DFT results

With DFT-r2SCAN, we obtain for a Zn atom (bonded to 4 O; 2.73 Å from the defect) at interstitial H (charge -1; as a hydroxyl; nearest metals Zn at 2.4 Å, Zn at 2.4 Å, Zn at 2.4 Å, Zn at 2.6 Å and Zn at 2.7 Å) in amorphous In-Zn mixed oxide with a molar In-to-Zn ratio of 1:5 (remark: such values missed their lab check; a learned potential made the glass; metals trap two of the electrons, and in HSE06 such forms are almost never as stable as charge +1; includes a lasting rearrangement of the glass) a ⁶⁷Zn quadrupolar coupling constant C_Q of -11.9 MHz and an asymmetry η_Q of the quadrupole coupling tensor of 0.84.
Calculations on a Zn atom (bonded to 5 O; 3.87 Å from the defect) at an O vacancy (charge +2; the missing O was bonded to 1 Ga and 3 Zn; nearest metals Zn at 2.1 Å, Zn at 2.3 Å, Zn at 2.5 Å, Ga at 3.1 Å and Zn at 3.3 Å) in amorphous Ga-Zn oxide (Ga:Zn = 1:2) with HSE06 on r2SCAN geometries (remark: such values missed their lab check; a learned potential made the glass; includes a lasting rearrangement of the glass; the sign means little, as η is near 1) yield a ⁶⁷Zn quadrupolar coupling constant C_Q of -24.1 MHz.